First-principles data

Task: estimate the r²SCAN shifted to the HSE06 gap result for K2AmF7 in No. 15.
Answer: computed absorption threshold measured from the band-gap energy 0.05 eV, direct optical absorption onset E_onset at 10 μm⁻¹ 2.55 eV, linear absorption coefficient (direct transitions, 589 nm) 0.00 per μm and theoretical maximum power conversion efficiency of a 0.5 μm thick solar cell from direct absorption 14.4 %

Task: estimate the r²SCAN result for YPd3Zn2 in P6/mmm.
Answer: volume 17.3 Å^3/atom

Q: What does r²SCAN give for Zr3Ni2Si4 in No. 12?
A: The interband part of Im ε(ω) at a photon energy of 0.5 eV is 61, the interband part of Im ε(ω) at a photon energy of 0.75 eV is 39, the interband part of Im ε(ω) at a photon energy of 1 eV is 30, the interband part of Im ε(ω) at a photon energy of 1.25 eV is 27, the interband part of Im ε(ω) at a photon energy of 1.5 eV is 26 and the interband part of Im ε(ω) at a photon energy of 2 eV is 21.

Q: What does r²SCAN+rVV10 give for RbAgCu2I4 in No. 23?
A: The ΔEf is -0.53 eV/atom.

Q: What does r²SCAN give for VW2B4 in No. 71?
A: The electric field gradient (EFG) Vzz at vanadium nuclei is 1.47 ×10²¹ V/m², the electric field gradient asymmetry η at the vanadium nucleus is 0.12, the size of the V NMR quadrupolar coupling CQ is 1.85 MHz, the V NQR frequency ν_NQR (highest line) is 0.396 MHz, the electric field gradient (EFG) Vzz at tungsten nuclei is -5.39 ×10²¹ V/m² and the electric field gradient asymmetry η at the tungsten nucleus is 0.79.

Task: estimate the r²SCAN result for Ca5AgSn4 in P4/mmm.
Answer: plasma frequency 5.30 eV, root-mean-square Fermi velocity 8.94 ×10⁵ m/s, ρλ 17.0 ×10⁻¹⁶ Ω m², lowest plasma frequency ωp 1.92 eV, highest plasma frequency ωp in any direction 6.34 eV and ρ × λ (best axis) 12.2 ×10⁻¹⁶ Ω m²

Q: What does r²SCAN give for Fe3Ir4 in No. 139?
A: The interband part of Im ε(ω) at a photon energy of 3 eV is 19 and the interband part of Im ε(ω) at a photon energy of 5 eV is 7.6.

Q: What does r²SCAN give for Pt6ZnGa in No. 123?
A: The plasma frequency is 5.47 eV, the root-mean-square Fermi velocity is 4.73 ×10⁵ m/s, the ρλ is 8.43 ×10⁻¹⁶ Ω m², the lowest plasma frequency ωp is 5.35 eV, the highest plasma frequency ωp in any direction is 5.53 eV and the ρ × λ (best axis) is 8.23 ×10⁻¹⁶ Ω m².

Q: What does r²SCAN+rVV10 give for C15H24Cl2FeN24O8 in No. 146?
A: The elastic constant C15 is -0.6 GPa.

Q: What does r²SCAN+U+rVV10 give for MnInCl6 in No. 5?
A: The computed E_gap is 0.43 eV.

Q: What does r²SCAN give for La4YSc3Se8 in No. 166?
A: The ⟨V_Bader⟩(La) is 23.9 Å³, the ⟨V_Bader⟩(Y) is 15.5 Å³, the ⟨V_Bader⟩(Sc) is 11.9 Å³ and the ⟨V_Bader⟩(Se) is 31.0 Å³.

Task: estimate the r²SCAN+U result for Mn3Fe3Te2O16 in No. 1.
Answer: volume 11.5 Å^3/atom

Q: What does HSE06 give for ScAm2TaO6 in No. 14?
A: The computed E_gap is 1.24 eV.

Q: What does r²SCAN give for ScTiZn2 in No. 123?
A: The total magnetic moment per atom is 0.00 μB/atom.

Task: estimate the r²SCAN result for layered double perovskite La2CuSnO6.
Answer: volume 13.1 Å^3/atom

Q: What does r²SCAN+rVV10 give for WO(Se2O5)(SeO3) in No. 9?
A: The ⟨V_Bader⟩(W) is 8.9 Å³, the ⟨V_Bader⟩(Se) is 14.9 Å³ and the ⟨V_Bader⟩(O) is 14.7 Å³.

Task: estimate the r²SCAN result for PdPt6B3 in No. 1.
Answer: volume 13.6 Å^3/atom

Q: What does HSE06 give for CuHPO3·2H2O in No. 14?
A: The magnitude of the largest Cu magnetic moment within atomic spheres is 0.80 μ_B.

Q: What does r²SCAN give for TiCuSi2 in I4/mmm?
A: The size of the Cu NMR quadrupolar coupling CQ is 9.75 MHz and the Cu NQR frequency ν_NQR (highest line) is 4.87 MHz.

Task: estimate the r²SCAN+rVV10 shifted to the HSE06 gap result for CsLuGeS3 in No. 11.
Answer: refractive index extrapolated to infinite wavelength 2.45, ε∞ 5.99, RI at 589 nm 2.74, Δn (long-wavelength limit) 0.397, birefringence at a wavelength of 589 nm 0.785 and direct optical absorption onset E_onset at 1 μm⁻¹ 1.89 eV

Q: What does r²SCAN give for YPt4Sn12 in No. 204?
A: The Sn 5p PDOS per atom integrated over occupied states is 2.5 and the mean energy of the filled tin 5p states measured from the Fermi level is -3.00 eV.

Task: estimate the HSE06 result for Tl2NbBr2Cl4 in No. 12.
Answer: computed E_gap 1.46 eV

Q: What does r²SCAN give for ZrFeRu2C in No. 123?
A: The ⟨V_Bader⟩(Zr) is 12.7 Å³, the ⟨V_Bader⟩(Fe) is 11.6 Å³, the ⟨V_Bader⟩(Ru) is 16.4 Å³ and the ⟨V_Bader⟩(C) is 8.1 Å³.

Task: estimate the r²SCAN result for Sc2Ni2Cu in No. 71.
Answer: elastic constant C44 19.7 GPa, elastic constant C55 23.4 GPa and elastic constant C66 59.0 GPa